DFT results

Zr(NMe2)4 adsorbed on fluorinated rutile SnO2(110), with 4.7 terminal F and 4.7 bridging F per nm² (molecularly adsorbed at 0.78 per nm²) was studied in rev-vdW-DF2//r2SCAN+rVV10 (remark: not checked against measurements; a lower structure may have been missed; depends on the slab's thickness; at best metastable, as a reacted form is lower in r2SCAN+rVV10), where its adsorption energy (negative if bound) equals -3.21 eV. A Zn atom (bonded to 4 O; 3.63 Å from the defect) at an O vacancy (charge 0; the missing O was bonded to 1 Ga and 2 Zn; nearest metals Ga at 1.5 Å, Zn at 1.5 Å, Zn at 1.9 Å, Ga at 3.0 Å and Zn at 3.3 Å) in amorphous Ga-Zn-O with Ga:Zn = 1:2 was studied in r²SCAN (remark: not checked against measurements; a learned potential made the glass; with the core hole its sign may differ), where its ΔE$_{B}$(Zn 1s, initial state) with respect to the pristine-film Zn average equals -0.29 eV and its ΔE$_{B}$(Zn 1s, initial state) with respect to the same site in the defect-free cell equals 0.01 eV. the splitting of surface-bound HCO into surface-bound CH and one oxygen adatom on the silicon/titanium-terminated (131) face of C54 TiSi$_{2}$ (a-axis shortest, c-axis longest) was studied in rev-vdW-DF2, where its r(C···O) of the scissile bond in the transition structure equals 1.85 Å, its abs(ν$_{imag}$) at the TS, rigid slab equals 483 cm-1, its Bader charge on the adsorbate in the transition state (net) equals -2.15 e and its zero-point vibrational energy correction to the forward reaction barrier equals -0.06 eV. An ordered monolayer of the phosphonic acid C12H27O3P (R-PO(OH)2 → RPO3H* + ½ H2, R = dodecyl) on bare θ-TaN(0001), ending in Ta was studied in rev-vdW-DF2 (remark: not checked against measurements; the uncoated surface has a lower, rebuilt form; a small difference, which magnifies errors; at one density or more, a head's P has sunk onto the metal, so it's no plain phosphonate; at one density or more, a packing with broken molecules is lower, so the layer may not last; at one density or more, a proton has passed between the heads, so the equation gives their average form; at one density or more, a packing that reacted further is lower, so the layer may not last), where its reaction energy ΔE$_{r}$ per molecule inserted into the monolayer (from 3.36 to 3.84 molecules/nm², negative if downhill) equals -7.3 eV. Within r2SCAN + T-matrix, a Cu dopant on a Ga site (Cu$_\text{Ga}$) in gallium(III) nitride (GaN) (neutral charge state, spin magnetic moment 2 μ$_{B}$) (remark: not checked against measurements; leaves out scattering by the defect's spin or reorientation; rough, as its electronic state depends on the k-points) is found to have a lowest resonant phonon-scattering frequency, sharp or broad, from the scattering phase shifts of 8.0 THz. Within r2SCAN+rVV10, one vanadium atom on an unsupported 1H-WS$_{2}$ monolayer with two neighbouring columns of sulfur removed (relaxed adsorption geometry) (remark: this method missed its lab check) is found to have a distance from the sheet's mid-plane of 1.69 Å. Within r2SCAN on r2SCAN+rVV10 geometries, one N2 molecule in amorphous phase of Na$_{2}$Si$_{2}$O$_{5}$ (lowest-energy interstitial site of one cell, centre 2.92 Å from the nearest pristine host atom, shortest contact with the host N···Na 2.46 Å) (remark: not checked against measurements; a learned potential made the glass; bonds of the glass change) is found to have an E$_{sol}$ (vs. free gas, < 0 if bound) of -0.10 eV. Within r2SCAN+rVV10, the band of the skeletal bend at N bonded to two C and Si (mixed with the motion of the slab's own bonds; one mode per cell) at the reacting site after the step Si-H* + Hf(NEtMe)4 → Si-NEtMe* + HfH(NEtMe)3 on Si(100)-(2×1), with one H on each dimer atom (1.2 nm² cell) (remark: not checked against measurements; the product may have lower forms; less sure, as it couples to atoms that were held) is found to have an infrared band strength per cell for out-of-plane polarisation of 0.7 km/mol. Within RPBE//rev-vdW-DF2, the elementary step cyclo[CH(O)CH$_{2}$CH$_{2}$CHCHCH$_{2}$CH$_{2}$CH]* → cyclo[CCH(O)CH$_{2}$CH$_{2}$CHCHCH$_{2}$CH$_{2}$]* + H* on the Rh(100) surface (remark: not checked against measurements) is found to have an energy change of the surface reaction, each species adsorbed on its own of -0.57 eV. an added boron atom in amorphous TaN (mean of per-cell values, not corrected for tunneling) was studied in PBEsol + harmonic transition-state theory on rescaled r2SCAN geometries and vibrations (remark: not checked against measurements; the glass itself settled at a site, which makes this unsure; a most stable site has a host atom moved to another place, and a lower one may have been missed; for H in metallic glasses such barriers are mostly above the measured ones; a learned potential made the glass; may be off by several orders of magnitude), where its log10 diff. coeff. (m²/s) at 25 °C equals -59.4, its log10 diff. coeff. (m²/s) at 100 °C equals -48.8 and its log10 diff. coeff. (m²/s) at 400 °C equals -30.0. Within GGA-PBEsol, ZrC in Fm-3m (in shear on (001) along [110], other stresses relaxed) (remark: not checked against measurements) is found to have a critical engineering shear strain at the stress peak of 28 %. the gas-phase ligand-exchange reaction RuCl4 + SiH(CH3)3 → RuHCl3 + SiCl(CH3)3 was studied in ωB97X-D3(BJ) (remark: a ground state's spin is unsure), where its distance between the newly bonded Ru and H atoms in the first product equals 1.52 Å, its Ru-H Mayer BO (bond formed, product 1) equals 0.95 and its Ru Hirshfeld charge (first product) equals 0.44 e. A Zn atom (bonded to 4 O; 2.45 Å from the defect) at interstitial H (charge -1; as a hydroxyl; nearest metals In at 2.4 Å, Zn at 2.5 Å, Zn at 2.5 Å, In at 2.6 Å and Zn at 3.4 Å) in amorphous In-Zn-O with In:Zn = 1:2 was studied in r²SCAN (remark: not checked against measurements; a learned potential made the glass; it may ionize in a larger cell; metals trap two of the electrons, and in HSE06 such forms are almost never as stable as charge +1; without the cell's charged background, about 0.2 eV higher per unit of positive charge; with the core hole its sign may differ), where its ΔE$_{B}$(Zn 1s, initial state) with respect to the pristine-film Zn average equals 0.04 eV and its ΔE$_{B}$(Zn 1s, initial state) with respect to the same site in the defect-free cell equals -0.10 eV. the aqueous species Mg(C$_{3}$H$_{2}$O$_{4}$)(OH)(H$_{2}$O)$_{3}$⁻ (octahedral, singlet, ligand bound by 2 carboxyl O; ligand, in any protonation state: malonate) was studied in B3LYP-D4/C-PCM with 12 explicit outer waters, where its Mg–O(ligand carboxyl) bond distance (mean) equals 2.083 Å, its Mg–O(H) bond length (avg.) equals 2.024 Å, its average Mg–O$_{w}$ bond distance equals 2.140 Å, its number of H-bonds donated by the solute to the outer waters equals 7 and its number of hydrogen bonds accepted from outer-sphere water molecules equals 9. An O atom (bonded to 2 In and 2 Zn; 2.85 Å from the defect) at an O vacancy (charge 0; the missing O was bonded to 3 In and 1 Zn; nearest metals In at 2.0 Å, Zn at 2.4 Å, In at 2.5 Å, In at 2.5 Å and In at 3.0 Å) in amorphous In-Ga-Zn oxide (In:Ga:Zn = 1:3:6) was studied in HSE06 on r2SCAN geometries (remark: such values missed their lab check; a learned potential made the glass; it may ionize in a larger cell), where its electric quadrupole coupling constant C_Q of the O-17 nucleus equals 2.71 MHz. Within LAK on r2SCAN geometries, an O atom (bonded to 2 In and 1 Ga at 1.80 to 2.19 Å) in amorphous In-Ga-Zn-O (In:Ga:Zn = 3:2:1) (non-defective cell, melt-quench realization 8) (remark: such values missed their lab check; a learned potential made the glass) is found to have an electric quadrupole coupling constant C_Q of the O-17 nucleus of 4.42 MHz.